Calculated properties

Formula, Functional, Nearest surface Si distance from adsorbate Co [angstrom], Nearest-neighbour distance from adsorbate Co to surface Co [angstrom], Nearest surface Co distance from adsorbate C [angstrom], Length of the longest Co-C bond within the adsorbed species [angstrom], Length of the longest C-C bond within the adsorbed species [angstrom], C-O bond length of the adsorbed species [angstrom]
CoCp(CO) adsorbed on Co/Si-terminated CoSi2(110), rev-vdW-DF2, 2.29, 2.50, 1.82, 2.10, 1.44, 1.18